Simulation summary

HSE06 ΔSCF on r²SCAN+rVV10 geometries run on α-cristobalite SiO2(101) with 4.9 single silanols per nm², C atom (in C12H31GaN3; bonded to 2 H, N and C; C-N 1.47 Å, C-C 1.52 Å; one of 4 alike) of reacted Ga(NEt2)3 (turned into C12H31GaN3 (with H from the slab, on O)), coverage 0.61 per nm² (remark: not checked against measurements; other products may be lower) finished: core-level C 1s binding-energy shift (relative to C bonded to 2 H, N and C in gaseous Ga(NEt2)3) = 0.19 eV